Simulation summary

crystal, space group, theory, formation energy [eV per atom], experimental value
Li4Al2Ti5Nb4O25, "P1, #1", r2SCAN, -3.0, -
Co3RuN4, "P-43m, #215", r2SCAN, 0.1, -
Ag2Mg7Cd4I18Br6, "P312, #149", r²SCAN+rVV10, -1.0, -
NaRuO3, "Pnma, #62", r2SCAN, -1.4, -
KCuO, "Cmcm, #63", r2SCAN, -1.1, -
WAlGe, "P3212, #153", PBEsol, -0.1, -
BaLaY3Si3O13, "P21, #4", r2SCAN, -3.5, -
VO2, P42nm, r2SCAN, -2.6, VO2 (P21/c): formation enthalpy -172 kcal/mol (298 K)
CsSmW2O8, C2/c, r²SCAN+rVV10, -2.8, -
CsHf3Bi4As, P6/mmm, r2SCAN, -0.4, -
Pd3PtHg4, "I4/mmm, #139", r2SCAN, -0.2, -
MgBe2B2, "P-3m1, #164", r²SCAN+rVV10, 0.5, -
LiCu2TaS4, P-42m, HSE06, -0.9, -
Rb6BaHfNb6O21, "R3, #146", r2SCAN, -2.8, -
K2(NO3)(N3), "Pmn21, #31", r²SCAN+rVV10, -0.7, -
ZrSnO4, Pmn21, r2SCAN, -2.8, -
Y2BiTe3, "P-4m2, #115", r²SCAN+rVV10, -1.3, -
RbLi2I3, "Pmn21, #31", r²SCAN+rVV10, -1.4, -
BeCo2O4, "Pnma, #62", r2SCAN, -1.8, -
strontium gallate, "Pmmn, #59", PBE0, -2.3, -
Ba2Sr3P3H, "C2/m, #12", r2SCAN, -1.2, -
Ca2TiNbO6, "P21/c, #14", r2SCAN, -3.3, -
Gd2CuTiO6, P21/c, r²SCAN+U, -3.1, -
Na2AgPS4, "I-4, #82", r2SCAN, -0.8, -
scandium oxyiodide, "C2/m, #12", r²SCAN+rVV10, -2.8, -
Ir2As, "Fm-3m, #225", r2SCAN, -0.1, -
CuGeSiAsTe, "P21/c, #14", r2SCAN, 0.0, -
NiCuAl2, Fm-3m, r²SCAN+rVV10, -0.5, -
Au3NbTe3Se, R3m, r²SCAN+rVV10, 0.1, -
RbLi6SbO6, "R-3m, #166", r2SCAN, -2.0, -
Tl2In2Ga2Te9, P-4, r²SCAN+rVV10, -0.4, -
K2HgZn2GeTe6, "C2/c, #15", r²SCAN+rVV10, -0.6, -